Calculated properties

With GGA-PBE, we obtain for NbW$_{2}$C$_{2}$N in P3m1, trigonal a near-Fermi-level density of states (DOS, window half-width ≈ 0.4 eV) of 0.186 states/eV per atom.
With r²SCAN, we obtain for substitutional magnesium on the tin site (Mg$_\text{Sn}$) in Si$_{2}$GeSn in P3m1, trigonal (11.1% Mg doping) a near-Fermi-level density of states (DOS, window half-width ≈ 0.4 eV) of 0.114 states/eV per atom.
Calculations on EuAg5 in P6/mmm with GGA-PBEsol (remark: doubtful) yield a near-Fermi-level density of states (DOS, window half-width ≈ 0.4 eV) of 1.045 states/eV per atom and a spin polarisation near the Fermi level of 59.60 %.
Calculations on V substituting for Ta in a sheet of TaWS4 (1 in 6) with GGA-PBEsol yield a near-Fermi-level density of states (DOS, window half-width ≈ 0.4 eV) of 0.416 states/eV per atom.
Calculations on Hf$_{3}$S$_{3}$Te$_{2}$Se in P31m, trigonal with PBE+D3(BJ) yield a near-Fermi-level density of states (DOS, window half-width ≈ 0.4 eV) of 0.151 states/eV per atom and a mixing enthalpy with respect to P3m1 HfSSe and P3m1 HfSTe of 5.622 meV per atom.
With r²SCAN, we obtain for Nb$_{5}$CN$_{4}$ in I4/m, tetragonal a near-Fermi-level density of states (DOS, window half-width ≈ 0.4 eV) of 0.377 states/eV per atom.
With vdW-DF, we obtain for ZnMn$_{2}$Se$_{4}$ in Fd$\bar{3}$m, cubic a near-Fermi-level density of states (DOS, window half-width ≈ 0.4 eV) of 0.490 states/eV per atom, a spin polarisation near the Fermi level of 40.21 % and a maximum atom-resolved spin moment of 3.694 μB.
With GGA-PBE, we obtain for substitutional aluminum on the silicon site (Al$_\text{Si}$) (next to 2 Si, 4 Ti and 3 Zr) in ZrTiSi$_{2}$ in Pmn2$_{1}$, orthorhombic (1 in every 16 substituted) a near-Fermi-level density of states (DOS, window half-width ≈ 0.4 eV) of 0.374 states/eV per atom.
With GGA-PBEsol, we obtain for Re2AlB2 in Cmmm a near-Fermi-level density of states (DOS, window half-width ≈ 0.4 eV) of 0.313 states/eV per atom.
With rev-vdW-DF2, we obtain for A15 triniobium aluminide in Pm$\bar{3}$n, cubic a near-Fermi-level density of states (DOS, window half-width ≈ 0.4 eV) of 1.303 states/eV per atom and a Γ-point frequency of the computational cell's topmost phonon branch of 288.8 1/cm.
With r²SCAN, we obtain for a sheet of TaMoTe4 (remark: doubtful) a near-Fermi-level density of states (DOS, window half-width ≈ 0.4 eV) of 0.503 states/eV per atom.
Calculations on HfZr$_{3}$N$_{4}$ in Cmmm, orthorhombic with r²SCAN yield a near-Fermi-level density of states (DOS, window half-width ≈ 0.4 eV) of 0.320 states/eV per atom.
Calculations on substitutional indium on the zinc site (In$_\text{Zn}$) in ZnSiPAs in R3m, rhombohedral (1 in every 7 substituted) with GGA-PBE yield a near-Fermi-level density of states (DOS, window half-width ≈ 0.4 eV) of 0.265 states/eV per atom.
With GGA-PBEsol, we obtain for substitutional palladium on the iridium site (Pd$_\text{Ir}$) in cubic Laves phase YIr$_{2}$ (1 in every 16 substituted) a near-Fermi-level density of states (DOS, window half-width ≈ 0.4 eV) of 0.694 states/eV per atom.
With GGA-PBEsol, we obtain for Y$_{2}$AlIn$_{5}$ in I4/mmm, tetragonal a near-Fermi-level density of states (DOS, window half-width ≈ 0.4 eV) of 0.425 states/eV per atom.
With r²SCAN, we obtain for the neutral tantalum vacancy (V$_\text{Ta}$) (next to 4 Mo, 8 Ta and 2 W) in Ta$_{3}$WMo$_{2}$ in Amm2, orthorhombic (supercell of 24 atoms) a near-Fermi-level density of states (DOS, window half-width ≈ 0.4 eV) of 0.741 states/eV per atom.